DFT results

SnSiO4 (space group Cmmm) / r2SCAN / cell parameter a 6.254 angstrom / lattice constant b 6.426 angstrom / c 2.950 angstrom / density ρ 5.904 g/cc / mean distance to the closest neighbouring atom 1.834 angstrom